Computed values

AlFe2 (P-3m1) was studied in r²SCAN, where its ΔHf equals -0.23 eV per atom.
Within HISS, a (010)-oriented GeMg2N4Si surface (Pmn2_1) (11.4-Å-thick slab) is found to have a calculated Eg (direct) of 3.837 eV.
Cl6Fr2NaTl (Fm-3m) was studied in r2SCAN+D3(BJ), where its calculated largest eigenvalue gap in the neighborhood of the Fermi level equals 3.164 eV and its calculated HOMO-LUMO gap equals 2.321 eV.
Neutral Pd on the Ga site in GaPdRh (I4mm) (calculated in a cell of 27 atoms) was studied in PBEsol, where its mean density of states in a window of roughly ±0.4 eV centred on EF equals 0.785 states/eV per atom.